- O interstitial in amorphous In-Zn-O (In:Zn = 1:1), charge state -1, O–Zn bond length 1.89 Å, O–In bond lengths 2.20 and 2.31 Å: r²SCAN (remark: a learned potential made the glass) net atomic charge of that O from Bader analysis -1.14 e
- interstitial O in amorphous In-Ga-Zn oxide (In:Ga:Zn = 3:2:1), charge -1, with O bonded to Ga at 1.86 Å, Zn at 1.88 Å, In at 2.07 Å: r²SCAN (remark: a learned potential made the glass) net atomic charge of that O from Bader analysis -1.14 e
- interstitial O in amorphous In-Ga-Zn oxide (In:Ga:Zn = 1:4:1), charge -1, with O bonded to Ga at 1.88 Å, Ga at 1.89 Å: r²SCAN (remark: a learned potential made the glass; a lower form of another sort isn't counted) net atomic charge of that O from Bader analysis -0.99 e
- O_i in a-InGaZnO4 (quench rate 3 K/ps), charge -1, with O bonded to Ga at 1.93 Å, In at 2.24 Å: r²SCAN (remark: a learned potential made the glass) net atomic charge of that O from Bader analysis -0.87 e
- a-In-Ga-Zn-O (In:Ga:Zn = 1:3:2) containing an O_i defect, charge -1, with O bonded to Ga at 1.88 Å, Zn at 2.05 Å, Ga at 2.07 Å, Zn at 2.27 Å: r²SCAN (remark: a learned potential made the glass) net atomic charge of that O from Bader analysis -1.16 e
- O interstitial in amorphous In-Zn-O (In:Zn = 1:3), in the -1 charge state, O bonding to Zn, Zn and In at 1.88, 2.12 and 2.15 Å, respectively: r²SCAN (remark: a learned potential made the glass) net atomic charge of that O from Bader analysis -0.96 e
- O interstitial in amorphous In-Zn-O (In:Zn = 5:1), in the -1 charge state, O bonding to Zn, Zn and In at 1.94, 1.96 and 2.07 Å, respectively: r²SCAN (remark: a learned potential made the glass) net atomic charge of that O from Bader analysis -0.96 e
- O interstitial in amorphous Ga-Zn-O (Ga:Zn = 2:1), defect charge state -1, O forming 1.94, 1.96 and 2.10 Å bonds with Zn: r²SCAN (remark: a learned potential made the glass) net atomic charge of that O from Bader analysis -0.96 e
- a-In-Ga-Zn-O (In:Ga:Zn = 2:3:1) containing an O_i defect, in the -1 charge state, O bonding to Zn, Zn and Ga at 1.93, 1.94 and 2.09 Å, respectively: r²SCAN (remark: a learned potential made the glass) net atomic charge of that O from Bader analysis -0.97 e
- a-In-Ga-Zn-O (In:Ga:Zn = 5:1:6) containing an O_i defect, charge -1, with O bonded to Zn at 1.99 Å, Zn at 2.00 Å, In at 2.22 Å, In at 2.50 Å: r²SCAN (remark: a learned potential made the glass) net atomic charge of that O from Bader analysis -1.13 e
- O interstitial in amorphous In-Ga-O (In:Ga = 2:1), defect charge state -1, O forming 2.17, 2.19 and 2.41 Å bonds with In: r²SCAN (remark: a learned potential made the glass; a lower form of another sort isn't counted) net atomic charge of that O from Bader analysis -1.00 e
- interstitial O in amorphous Ga-Zn oxide (Ga:Zn = 5:1), charge -1, with O bonded to Ga at 1.96 Å, Ga at 1.97 Å, Ga at 2.15 Å: r²SCAN (remark: a learned potential made the glass; a lower form of another sort isn't counted) net atomic charge of that O from Bader analysis -0.94 e